First-principles data

Formula & Symmetry & Method & Remark & Formation energy from the elements [eV atom⁻¹] \\
\hline
GeSeTe & C2/m & r²SCAN+rVV10 & - & -0.1 \\
MgThI₂Br₄ & C2/m & SevenNet-l3i5+D3(BJ) (machine-learned potential) & - & -1.7 \\
Zr₈In & I4/mmm & r2SCAN meta-GGA & - & -0.1 \\
Ga₇As₆P & I4̄m2 & DFT-LDA & doubtful: it includes the strain energy of another functional's geometry & -0.3 \\
Ca₈CdPd₃ & P422 & MACE-MPA-0 (machine-learned potential) & - & -0.5 \\
NaLi₅TePo₂ & Imm2 & r2SCAN meta-GGA & - & -1.0 \\
MgCdSe2 & R3m & HSE06 hybrid DFT & - & -1.1 \\
NbHfS₄ & P6̄m2 & r²SCAN+rVV10 & doubtful: it includes the strain energy of another functional's geometry & -1.4 \\